Simulation summary

The reaction O-H* + InCp → O-In* + CpH (InCp = (cyclopentadienyl)indium) at a full inhibitor layer of (dimethylamino)trimethylsilane (bound by SiMe3(NMe2) + H* → SiC3H9* + C2H7N; 2.5 per nm²), less one molecule per cell, on amorphous HfO2 with 6.7 OH per nm² (1.19 nm² cell, gas at 10 Pa) was studied in transition-state theory on rev-vdW-DF2//r²SCAN+rVV10 (remark: not checked against measurements; one patch of a glass that a learned potential made; with estimated vibrations), where its base-10 logarithm of the per-site net rate in s⁻¹ at 150 °C, assuming no competing reactions equals -0.4, its base-10 logarithm of the per-site net rate in s⁻¹ at 250 °C, assuming no competing reactions equals -0.2 and its base-10 logarithm of the per-site net rate in s⁻¹ at 350 °C, assuming no competing reactions equals -0.1.